Simulation summary

cobalt gallium selenide (Co4GaSe8) (space group No. 216) by PBEsol => mean density of states in a window of roughly ±0.4 eV centred on EF 0.596 states/eV per atom, shear modulus (VRH average) 14.52 GPa, Young's modulus (Voigt–Reuss–Hill average) 40.73 GPa, c11 92.82 GPa, c12 57.87 GPa, c44 12.83 GPa
MnTe2 (space group P-3m1), Al substituting for Mn, 1 in 9 by LDA => mean density of states in a window of roughly ±0.4 eV centred on EF 0.611 states/eV per atom, spin polarization around the Fermi energy 2.02 %, total spin moment ms of the cell 23.86 μ_B, maximum spin magnetic moment on a single atom 3.339 μ_B
intermetallic Pd2Au3AgIn3 (space group No. 189), neutral antisite silver on the indium sublattice (Ag_In), supercell size: 27 atoms by r2SCAN => mean density of states in a window of roughly ±0.4 eV centred on EF 0.327 states/eV per atom
Ti2GaC (space group R3m) by r²SCAN+D3(BJ) => mean density of states in a window of roughly ±0.4 eV centred on EF 0.369 states/eV per atom